DFT results

formula, system, method, remark, result
B on Si's site with added H near the interface of pseudomorphic Si0.75Ge0.25 on Si(001), at a depth of 7.6 Å in the Si0.75Ge0.25 from interface 1, r²SCAN, one site in one model; not checked against measurements, "binding energy with respect to free atomic hydrogen (positive if favorable) for a Fermi level at the Si0.75Ge0.25 valence band edge 1.89 eV; energy cost of removing the bound H as a free atom with E_F at mid-gap of Si0.75Ge0.25 1.61 eV; H binding energy E_b (free-atom reference, positive if bound, E_F at the Si0.75Ge0.25 CBM) 1.33 eV"
La_Al-H complex near the a-Al2O3/a-InGaZnO4 interface, "within non-crystalline Al2O3, 1.1 Å from interface no. 1", HSE, one site in one model; includes a wider rearrangement of the stack; not checked against measurements, "E_b(H) at E_F = E_V of a-InGaZnO4 (vs. free H atom, E_b > 0 means bound) 5.68 eV; binding energy with respect to atomic H (positive = exothermic binding) at E_F = E_V + E_g/2 of amorphous InGaZnO4 4.37 eV; binding energy of H relative to a free H atom (positive if bound), Fermi level at the CBM of amorphous InGaZnO4 3.06 eV"